| Compound | Symmetry | Case | Functional | Remark | Result |
|---|---|---|---|---|---|
| Ca4IrO6 | R-3c, #167 | La substituting for Ca (La_Ca) (8-fold site), 1 in 16 | DFT (r2SCAN) | doubtful: the cells may differ in a second way, such as a distortion that only some of them made, so their differences needn't come from the stated change | calculated widest DOS gap near the Fermi level EF 2.574 eV |
| InGa5P2As4 | Pmm2 | neutral P-on-As antisite (site 3 of 4), 24-atom cell | DD-PBE0 | - | calculated widest DOS gap near the Fermi level EF 1.088 eV; calculated ε(lowest unoccupied) − ε(highest occupied) 1.088 eV |
| Y2PdAg | P4/mmm, #123 | - | DFT (PBEsol) | - | formation energy from the elements -0.6 eV atom⁻¹ |
| In2Te | P-3m1 | (0001) surface, 22.1 Å film | hybrid DFT (HSE06) | doubtful: it includes the strain energy of another functional's geometry | surface energy per unit area 0.2 J m⁻² |